## hydroxylated MgO(111), with 13.1 bridging OH per nm², Hf atom (in C6H18HfN3; bonded to 3 N, and to 3 O of the surface) of the adsorbed product of the step O-H* + Hf(NMe2)4 → O-Hf(NMe2)3* + HNMe2, coverage 1.09 per nm²
r2SCAN+rVV10 results
remark: the product may have lower forms
d_min(Hf–N): 2.11 Å
largest bond length d(Hf–N): 2.14 Å
distance from Hf to the nearest surface O atom: 1.99 Å
longest Hf–O(surf) bond length: 2.36 Å
vertical offset Δz from the highest non-H atom of the pre-adsorption surface: 1.7 Å

## gas-phase reaction Cu(NMe2) → CuH + MeN=CH2
transition-state theory on PBE0-D3(BJ) results
remark: not checked against measurements
log10 of the high-pressure-limit unimolecular rate constant k∞ in s⁻¹ at 200 °C: -2.3
log10 of the high-pressure-limit unimolecular rate constant k∞ in s⁻¹ at 300 °C: 0.5
log10 of the high-pressure-limit unimolecular rate constant k∞ in s⁻¹ at 400 °C: 2.4